DFT results

When Cr(CO)6 adsorbed on OH-terminated amorphous HfO2 (6.7 OH nm⁻²) (non-dissociative adsorption, θ = 0.84 nm⁻²) is calculated with r²SCAN+rVV10 (remark: not checked against measurements; one small patch, and a learned potential made the glass), the adsorption energy (negative if bound) is -0.74 eV.
When InMe3 adsorbed on amorphous SiO2 with 4.1 OH per nm² (non-dissociative adsorption, θ = 0.69 nm⁻²) is calculated with RPA@PBEsol//r²SCAN+rVV10 (remark: not checked against measurements; one small patch, and a learned potential made the glass; the surface is metastable, as it has a lower form), the adsorption energy (negative if bound) is -0.58 eV.
When CH3F/hydroxylated m-ZrO2(-111), bridging OH density 4.5 nm⁻² (non-dissociative adsorption, θ = 0.75 nm⁻²) is calculated with ωB97M-V//r²SCAN+rVV10 (remark: not checked against measurements), the adsorption energy (negative if bound) is -0.66 eV.
When TaCl5 adsorbed on H-terminated Ge(100)-(2×1) with one H per dimer atom (non-dissociative adsorption, θ = 0.78 nm⁻²) is calculated with rev-vdW-DF2//r²SCAN+rVV10 (remark: not checked against measurements), the adsorption energy (negative if bound) is -0.75 eV.
When NH3 adsorbed on Si(110), with one H on each top Si atom (coverage 0.80 per nm², intact) is calculated with RPBE-D3//r²SCAN+rVV10 (remark: not checked against measurements), the adsorption energy (negative if bound) is -0.14 eV.
When O2/GaN(10-10), clean surface (non-dissociative adsorption, θ = 1.01 nm⁻²) is calculated with r²SCAN+rVV10 (remark: not checked against measurements), the adsorption energy (negative if bound) is -0.68 eV.
When benzene adsorbed on hydroxylated α-Al2O3(0001), with 15.3 bridging OH per nm² (non-dissociative adsorption, θ = 0.73 nm⁻²) is calculated with ωB97M-V//r²SCAN+rVV10 (remark: not checked against measurements), the adsorption energy (negative if bound) is -0.53 eV.
When CO2 on Si-terminated h-MoSi2(10-11) is calculated with optB88-vdW//rev-vdW-DF2 (remark: the same calculation in rev-vdW-DF2 missed its lab check), the adsorption energy (negative if bound) is -0.61 eV and the formation energy (against H2O(g), CH4(g) and H2(g)) is 1.26 eV.
When Co(iPr-amd)2 adsorbed on Si-terminated CoSi2(111) (iPr-amd: N,N'-diisopropylacetamidinate) is calculated with RPBE//rev-vdW-DF2 (remark: the same calculation in rev-vdW-DF2 missed its lab check; may be bound too weakly, as this method favours another spin), the adsorption energy (negative if bound) is 0.87 eV and the formation energy (against Co(s), CH4(g), NH3(g) and H2(g)) is 19.31 eV.
We ran optB88-vdW//rev-vdW-DF2 on atomic Br on Si-precovered Mo(110) (14.3 Si/nm²) (1.12 nm² of surface per periodic cell) (remark: the same calculation in rev-vdW-DF2 missed its lab check on clean surfaces) and found that its adsorption energy (negative if bound) is -2.80 eV and its change in adsorption energy from the clean surface (positive if weaker) is 1.22 eV.
We ran r²SCAN+rVV10//rev-vdW-DF2 on SiClI3 adsorbed on Si-terminated MnP-type RhSi(011) (axes b < a < c) (remark: the same calculation in rev-vdW-DF2 missed its lab check; some starts fell apart, so it may be short-lived) and found that its adsorption energy (negative if bound) is -0.96 eV and its formation energy (against HCl(g), SiH4(g), HI(g) and H2(g)) is -3.82 eV.
We ran HSE06-D3//r²SCAN+rVV10 on SiCl4 adsorbed on β-Si3N4(0001) with 6.0 Cl and 6.0 NH per nm² (coverage 0.67 per nm², intact) (remark: not checked against measurements) and found that its adsorption energy (negative if bound) is -0.41 eV.
We ran rev-vdW-DF2//r²SCAN+rVV10 on OH adsorbed on hydroxylated bixbyite In2O3(111), with 3.4 bridging OH per nm² (coverage 0.56 per nm², intact) (remark: not checked against measurements; a bond of the surface opens) and found that its adsorption energy (negative if bound) is -1.31 eV.
When SiMe3(NMe2) adsorbed on fluorinated wurtzite ZnO(10-10), with 11.9 F per nm² (non-dissociative adsorption, θ = 0.75 nm⁻²) is calculated with rev-vdW-DF2//r²SCAN+rVV10 (remark: not checked against measurements; the surface is metastable, as it has a lower form; a bond of the surface opens), the adsorption energy (negative if bound) is -1.44 eV.
When RuCp2 adsorbed on Ru(0001) precovered with 7.5 NH per nm² (1.59 nm² cell) is calculated with optB88-vdW//rev-vdW-DF2 (remark: the same calculation in rev-vdW-DF2 missed its lab check on clean surfaces), the adsorption energy (negative if bound) is -0.98 eV.
When the cyclo[CHCHCHCHCHCHCHCH] surface species on copper (111) is calculated with RPBE//rev-vdW-DF2 (remark: the same calculation in rev-vdW-DF2 missed its lab check), the adsorption energy (negative if bound) is 0.15 eV and the formation energy (against CH4(g) and H2(g)) is 11.65 eV.